Calculated properties

r²SCAN predicts that ScNiZn in Cmcm, No. 63 has a width of hyperbolic range of 0.00 eV and a mean interband ε2 from 800 to 2500 nm of 30. r²SCAN gives ZrRuZn11 in C2/m a width of hyperbolic range of 0.00 eV and a mean interband ε2 from 800 to 2500 nm of 49. r²SCAN predicts that YMgRh4Sb2 in R-3m, No. 166 has a width of hyperbolic range of 0.00 eV and a mean interband ε2 from 800 to 2500 nm of 30. r²SCAN gives Au3ZnSb2 in I4/mmm a width of hyperbolic range of 0.00 eV and a mean interband ε2 from 800 to 2500 nm of 42. r²SCAN predicts that Y2Pt4Ge3Si in P-4m2 has a width of hyperbolic range of 0.00 eV and a mean interband ε2 from 800 to 2500 nm of 26. r²SCAN predicts that CaPd4 in Imma has a width of hyperbolic range of 0.00 eV and a mean interband ε2 from 800 to 2500 nm of 37. r²SCAN gives La2Ru2Al3 in C2/m, No. 12 a width of hyperbolic range of 0.00 eV and a mean interband ε2 from 800 to 2500 nm of 39. r²SCAN predicts that SrMg2InGa in I4mm, No. 107 has a width of hyperbolic range of 0.00 eV and a mean interband ε2 from 800 to 2500 nm of 16.